Computed values

Calculations on the (010) surface of Cu6AuO8 [Immm] with DFT-r2SCAN yield a γ_surf of 0.9 J m⁻².